{"compound": "B2S2O9", "system": "neutral vacancy on the oxygen sublattice (V_O) (site 5 of 5) in a sheet, calculated in a cell of 52 atoms", "method": "DFT (PBEsol)", "height difference Δz between the highest and lowest atoms [Å]": 7.212, "average outward displacement of the defect's nearest neighbors [Å]": -0.043, "maximum displacement of a host atom from its unrelaxed position [Å]": 0.046}